First-principles data

Within r2SCAN+SOC, trigonal Hf1 N4 V1 Zr2 [P3m1] is found to have a volume of 11.1 Å^3/atom.
Within AM05, orthorhombic Ca1 Cd1 Se5 Zn3 [Imm2] is found to have a volume of 25.6 Å^3/atom.